DFT results

* AgCuIn (F-43m): DFT (PBE) volume 19.8 Å³ per atom
* rocksalt scandium monoselenide: DFT (PBEsol) (remark: doubtful) phonon-limited resistivity at 300 K 49.6 μΩ cm
* IrPdSi2 (P4/mmm): PET-OMat-S (machine-learned potential) lowest optical phonon at the zone centre (negative if imaginary) 43.63 cm⁻¹
* w-indium(III) nitride: DFT (PBEsol) bulk modulus 136 GPa; vs experiment: bulk modulus = 140 GPa (wurtzite, X-ray)
* HfNbC2 (P4/mmm): DFT (PBEsol) density 10.60 g/cm³, mean distance to the nearest neighbour 2.254 Å, lattice constant a 3.204 Å, lattice constant c 4.507 Å, mean distance from the Hf site to its 6 nearest neighbours 2.261 Å
* 2H-tin(IV) sulfide (P-3m1): optB86b-vdW hole mass (harmonic mean over directions) 0.698 m_e
* gamma titanium aluminide: DFT (PBEsol) density of states within about 0.4 eV of the Fermi level 0.879 states/eV per atom, shear modulus (Hill average) 72.98 GPa, Young's modulus (Hill average) 182.2 GPa, highest zone-centre vibration of the computed cell 333.3 cm⁻¹, Poisson's ratio (Hill average) 0.248, longitudinal speed of sound in a polycrystal 7.437 km/s; vs experiment: TiAl (γ, P4/mmm): shear modulus = 75.7 GPa (298 K), Young's modulus = 185 GPa (298 K), Poisson's ratio = 0.238
* TiWC (P3m1): r2SCAN meta-GGA formation energy -0.56 eV per atom